{"compound": "V3O2F5", "space_group": "Immm", "method": "r²SCAN+U", "mean force-constant self-term for V [N/m]": 343, "mean force-constant self-term for O [N/m]": 250, "mean force-constant self-term for F [N/m]": 132}
{"compound": "4H-zinc selenide", "space_group": "P63mc, no. 186", "method": "r²SCAN + SOC", "σaa/τ at zero doping and T = 900 K [×10¹⁸ per Ω m s]": 7.1e-05, "undoped conductivity σ along lattice vector c divided by scattering time τ at 900 K [×10¹⁸ per Ω m s]": 7.4e-05}
{"compound": "LiP5", "space_group": "Pna21", "method": "r²SCAN", "remark": "signs depend on the cell's orientation", "optical-phonon contribution to the Pockels tensor element r33 [pm/V]": -1.04, "optical-phonon contribution to the Pockels tensor element r42 [pm/V]": 0.88, "optical-phonon contribution to the Pockels tensor element r51 [pm/V]": 0.38, "optical-phonon contribution to the Pockels tensor element r23 [pm/V]": -0.15, "optical-phonon contribution to the Pockels tensor element r13 [pm/V]": -0.08}
{"compound": "Mg6SiO8", "space_group": "Fm-3m, no. 225", "method": "r²SCAN", "formation enthalpy [eV atom⁻¹]": -2.98}